Calculated properties

| Compound | Space group | Method | Calculated density [g/cm³] | Formation energy ΔEcp relative to the most competing phases [meV/atom] | Energy of cohesion [eV/atom] |
|---|---|---|---|---|---|
| Al₂CTe | Pna2₁ | DFT-r2SCAN | 4.30 | 68 | 4.56 |